DFT results

AuWTa$_2$ (space group P4/mmm, #123), (001) surface by RPBE -> adsorption energy of atomic hydrogen at the GGA-RPBE level -0.69 eV
SmLa$_3$Si$_4$O$_5$N$_6$ (space group P2$_1$3, #198) by r²SCAN -> density ρ 5.24 g/cm^3, formation energy ΔE$_{cp}$ relative to the most competing phases 32 meV atom⁻¹
Sr$_4$CuAs$_3$O$_{12}$ (space group I-42d, #122) by DD-r²SCANH with spin-orbit coupling -> calculated electronic band gap 5.02 eV
Th2ZrN4 (space group Pbam), neutral N vacancy, N-rich by r²SCAN -> defect formation enthalpy ΔH$_f$ 1.76 eV